Simulation summary

At the PBEsol+U level, a (001)-oriented VInO4-V surface (7.4 Å film) shows an ionization energy of 6.4 eV.
According to rVV10, trigonal Ge6SSeTe4 (P3m1) has a shear modulus (Hill average) of 18.86 GPa, a Young's modulus (Hill average) of 47.97 GPa, an elastic constant C11 of 84.01 GPa and an elastic constant C12 of 24.70 GPa.
According to r2SCAN, a neutral Pd vacancy (next to 4 Al and 8 Pd) in Pd5Au2Al (I4/mmm) (32-atom cell) has a mean outward shift of the defect site's first shell of neighbours of -0.069 Å and a largest shift of a host atom of 0.142 Å.
At the PET-OMAD-S (machine-learned potential) level, the (100) surface of ScTe2 (Immm) (11.7 Å film) shows a surface energy of 0.7 J/m2.
At the LDA level, neutral antisite zinc on the tellurium sublattice (site 2 of 6) in orthorhombic Zn5Cd3Te8 (Pmm2) (32-atom cell) (remark: doubtful) shows a net spin moment of the cell of 0.246 μB and a largest spin moment on one atom of 0.022 μB.
At the PET-MAD-S 1.6 (machine-learned potential) level, Cs2LiSb (Cmcm) shows a formation energy of -0.6 eV/atom.
At the HSEsol+SOC level, a (111) slab of Ti3Te (about 7 Å thick) shows a calculated band gap of 0.0 eV.
According to r2SCAN, monoclinic Sn4NiPd (P2_1/c) has a shortest distance between two atoms of 2.554 Å.
According to PBEsol+DMFT, Mn4Co8Pb3Sb (Pm-3m) has a largest lasting moment of a d shell in the paramagnet of 3.687 μB and a largest instantaneous moment of a d shell of 3.808 μB.
According to PBEsol, BaPb2PdO4 (I4/mmm) has a volume of 16 Å³/atom.
At the HSE06 level, triclinic Zn2Si33C35 (P1) (close pair) shows a calculated widest gap near the Fermi level of 2.148 eV.
According to HSE06, the (001) surface of Mg2YGa4 (C2/c) (8.7 Å film) has a work function of 3.9 eV.
According to r2SCAN, tetragonal Ga2Cu2Ni2TiHf (P-4m2) has a density of states within about 0.4 eV of the Fermi level of 0.420 states/eV per atom.
At the r2SCAN level, a (010)-oriented triclinic CdGe2O5 surface (P-1) (9.9 Å film) shows an electron affinity of 4.9 eV.
At the r2SCAN level, tetragonal NiRhMo2 (I4/mmm) shows a density of states within about 0.2 eV of the Fermi level of 0.892 states/eV per atom and a mean Fermi velocity of 3.684 10⁵ m/s.
According to HSE06, a (10-10)-oriented rhombohedral Hf2AsP surface (R-3m) (6.4 Å film) has a work function of 4.3 eV.
At the mBEEF level, C substituting for Se in alpha-GeSe (Pnma) (1 in 16) (remark: doubtful: it includes the strain energy of another functional's geometry) shows a substitution energy of 3.6 eV.
At the PBEsol level, Pt2AgS3 (P-3m1) shows a volume of 18 Å³/atom.
According to HSE12, a (100)-oriented tetragonal InCaAs surface (P4/nmm) (12.5 Å film) (remark: doubtful: it includes the strain energy of another functional's geometry) has a surface energy of 0.8 J/m2.
At the PET-OMAD-S (machine-learned potential) level, orthorhombic In3BP4 (Pmm2) shows a shear modulus (Hill average) of 37.47 GPa, a Young's modulus (Hill average) of 96.55 GPa, a highest zone-centre vibration of the computed cell of 647.7 cm⁻¹, a Poisson's ratio (Hill average) of 0.288, a longitudinal speed of sound in a polycrystal of 5.181 km/s and a transverse speed of sound in a polycrystal of 2.826 km/s.
At the AM05 level, a (001)-oriented tetragonal CuAu2 surface (I4/mmm) (16.5 Å film) (remark: doubtful: it includes the strain energy of another functional's geometry) shows a surface energy of 1.1 J/m2.
At the PBEsol level, Pd6Au5Al (Immm) shows a formation energy of -0.3 eV/atom.
At the rev-vdW-DF2 level, trigonal GeI2 (P-3m1) shows a calculated smallest direct gap of 1.981 eV.
At the HISS level, a neutral oxygen vacancy defect (next to 4 Li and 2 Np) in tetragonal NpLi4O5 (I4/m) (30-atom cell) shows a calculated gap between filled and empty levels of 2.346 eV, a net spin moment of the cell of 5 μB and a largest spin moment on one atom of 1.649 μB.